DFT results

With MACE-MPA-0 (machine-learned potential), we obtain for the orthorhombic Bi2Se3 (001) surface (17.1 Å film) a surface energy of 0.2 J m-2.